Calculated properties

r²SCAN gives sillenite Bi12SiO20 (at 300 K) a frequency below which heat is carried (50%) of 28 cm-1 and a frequency below which heat is carried (90%) of 240 cm-1.
r²SCAN+rVV10 gives Ga2Te2S (Cc, #9) (at 600 K) a frequency below which heat is carried (50%) of 31 cm-1 and a frequency below which heat is carried (90%) of 64 cm-1.
r²SCAN+rVV10 predicts that Cd2Sn2SbP3 (C2, #5) (at 300 K) has a frequency below which heat is carried (50%) of 30 cm-1 and a frequency below which heat is carried (90%) of 78 cm-1.
r²SCAN gives CuAl3Se5 (P1) (at 600 K) a frequency below which heat is carried (50%) of 31 cm-1 and a frequency below which heat is carried (90%) of 59 cm-1.
r²SCAN predicts that La3UO6Cl3 (P6_3/m, #176) (at 600 K) has a frequency below which heat is carried (50%) of 46 cm-1 and a frequency below which heat is carried (90%) of 410 cm-1.
r²SCAN+U predicts that FeSbO2F2 (C2/c, #15) (at 300 K) has a frequency below which heat is carried (50%) of 61 cm-1 and a frequency below which heat is carried (90%) of 235 cm-1.
r²SCAN+U+rVV10 predicts that HfVBr6 (P-31m, #162) (at 600 K) has a frequency below which heat is carried (50%) of 34 cm-1 and a frequency below which heat is carried (90%) of 74 cm-1.
r²SCAN gives EuSnF7 (P21) (at 300 K) a frequency below which heat is carried (50%) of 72 cm-1 and a frequency below which heat is carried (90%) of 398 cm-1.